First-principles data

the aqueous conversion of [RuF6(H2O)] (pentagonal bipyramidal, triplet) to [RuF6] (octahedral, triplet), balanced by liquid water by LC-ωPBE-D3(BJ)/SMD//B3LYP-D4 with no outer waters (remark: not checked against measurements) -> ΔG⦵ at 25 °C 5.8 kJ mol⁻¹
aqueous conversion of [Zn(C6H5O7)(OH)(H2O)]²⁻ (distorted trigonal bipyramidal, singlet, ligand bound by 1 alcohol OH and 2 carboxyl O, protonated at coordinated alcohol O) to [Zn(C6H5O7)(OH)(H2O)2]²⁻ (square pyramidal, singlet, ligand bound by 1 alcohol OH and 1 carboxyl O, protonated at coordinated alcohol O), balanced by liquid water; ligand, in any protonation state: citrate by ωB97M-V/SMD//B3LYP-D4 with no outer waters (remark: not checked against measurements) -> ΔG⦵ at 25 °C 29.1 kJ mol⁻¹
aqueous conversion of [Cu(C4H13N3)(H2O)]⁺ (tetrahedral, singlet, ligand bound by 3 amine N) to [Cu(C4H13N3)(H2O)]⁺ (T-shaped, singlet, ligand bound by 2 amine N), ligand, in any protonation state: diethylenetriamine by ωB97M-V/SMD//B3LYP-D4 with 12 explicit outer waters and a learned potential's vibrations (remark: not checked against measurements; unsure by about 10 kJ/mol) -> ΔG⦵ at 25 °C 4.0 kJ mol⁻¹
aqueous conversion of [In(NCS)(H2O)5]²⁺ (octahedral, singlet, ligand bound by 1 N) to [In(NCS)(H2O)6]²⁺ (pentagonal bipyramidal, singlet, ligand bound by 1 N), balanced by liquid water; ligand, in any protonation state: thiocyanate by ωB97M-V/SMD//B3LYP-D4 with no outer waters (remark: not checked against measurements) -> ΔG⦵ at 25 °C 19.1 kJ mol⁻¹
aqueous conversion of [Sn(NH3)(H2O)5]²⁺ (distorted pentagonal pyramidal, singlet) to [Sn(NH3)(H2O)3]²⁺ (seesaw, singlet), balanced by liquid water by r²SCAN-D4/SMD//B3LYP-D4 with no outer waters (remark: not checked against measurements) -> ΔG⦵ at 25 °C -3.1 kJ mol⁻¹
aqueous conversion of [ReOF5(H2O)] (pentagonal bipyramidal, singlet) to [ReOF5] (octahedral, singlet), balanced by liquid water by ωB97M-V/SMD//B3LYP-D4 with no outer waters (remark: not checked against measurements) -> ΔG⦵ at 25 °C -3.4 kJ mol⁻¹
aqueous conversion of [WO2(C2O4)(OH)(H2O)]⁻ (distorted octahedral, singlet, ligand bound by 2 carboxyl O) to [WO2(C2O4)(OH)]⁻ (trigonal bipyramidal, singlet, ligand bound by 2 carboxyl O), balanced by liquid water; ligand, in any protonation state: oxalate by r²SCAN-D4/SMD//B3LYP-D4 with no outer waters (remark: not checked against measurements) -> ΔG⦵ at 25 °C 8.7 kJ mol⁻¹
aqueous conversion of [SnCl(H2O)3]⁺ (seesaw, singlet) to [SnCl(H2O)2]⁺ (trigonal pyramidal, singlet), balanced by liquid water by ωB97M-V/SMD//B3LYP-D4 with no outer waters (remark: not checked against measurements) -> ΔG⦵ at 25 °C 5.5 kJ mol⁻¹
aqueous conversion of [FeF2(H2O)4]⁺ (octahedral, sextet) to [FeF2(H2O)3]⁺ (trigonal bipyramidal, sextet), balanced by liquid water by ωB97M-V/SMD//B3LYP-D4 with no outer waters (remark: not checked against measurements) -> ΔG⦵ at 25 °C 28.1 kJ mol⁻¹
the aqueous conversion of [Hf(C2H3O2)(OH)(H2O)4]²⁺ (pentagonal bipyramidal, singlet, ligand bound by 2 carboxyl O) to [Hf(C2H3O2)(OH)(H2O)5]²⁺ (dodecahedral, singlet, ligand bound by 2 carboxyl O), balanced by liquid water; ligand, in any protonation state: acetate by PBE0-D3(BJ)/SMD//B3LYP-D4 with no outer waters (remark: not checked against measurements) -> ΔG⦵ at 25 °C 13.7 kJ mol⁻¹
aqueous conversion of [Zn(CH4N2O)(H2O)5]²⁺ (octahedral, singlet, ligand bound by 1 carbonyl O) to [Zn(CH4N2O)(H2O)4]²⁺ (trigonal bipyramidal, singlet, ligand bound by 1 carbonyl O), balanced by liquid water; ligand, in any protonation state: urea by r²SCAN-D4/SMD//B3LYP-D4 with no outer waters (remark: not checked against measurements) -> ΔG⦵ at 25 °C 15.8 kJ mol⁻¹
aqueous conversion of [PbF2(H2O)] (distorted trigonal pyramidal, singlet) to [PbF2(H2O)2] (seesaw, singlet), balanced by liquid water by LC-ωPBE-D3(BJ)/SMD//B3LYP-D4 with no outer waters (remark: not checked against measurements) -> ΔG⦵ at 25 °C 11.2 kJ mol⁻¹
the aqueous conversion of [Cd(C2H6O7P2)(H2O)4] (octahedral, singlet, ligand bound by 2 phosphoryl O, protonated at alcohol O and phosphoryl O ×2) to [Cd(C2H6O7P2)(H2O)5] (octahedral, singlet, ligand bound by 1 phosphoryl O, protonated at alcohol O and phosphoryl O ×2), balanced by liquid water; ligand, in any protonation state: 1-hydroxyethane-1,1-diphosphonate by r²SCAN-D4/SMD//B3LYP-D4 with no outer waters (remark: not checked against measurements) -> ΔG⦵ at 25 °C 10.6 kJ mol⁻¹
aqueous conversion of [Ca(NH3)(H2O)7]²⁺ (square antiprismatic, singlet) to [Ca(NH3)(H2O)6]²⁺ (capped octahedral, singlet), balanced by liquid water by LC-ωPBE-D3(BJ)/SMD//B3LYP-D4 with no outer waters (remark: not checked against measurements) -> ΔG⦵ at 25 °C -1.6 kJ mol⁻¹
aqueous conversion of [Hf(C2H3O2)(OH)4(H2O)]⁻ (octahedral, singlet, ligand bound by 1 carboxyl O) to [Hf(C2H3O2)(OH)4]⁻ (octahedral, singlet, ligand bound by 2 carboxyl O), balanced by liquid water; ligand, in any protonation state: acetate by ωB97M-V/SMD//B3LYP-D4 with no outer waters (remark: not checked against measurements) -> ΔG⦵ at 25 °C -0.5 kJ mol⁻¹
aqueous conversion of [Ba(H2O)9]²⁺ (capped square antiprismatic, singlet) to [Ba(H2O)8]²⁺ (square antiprismatic, singlet), balanced by liquid water by ωB97M-V/SMD//B3LYP-D4 with no outer waters (remark: not checked against measurements) -> ΔG⦵ at 25 °C -4.7 kJ mol⁻¹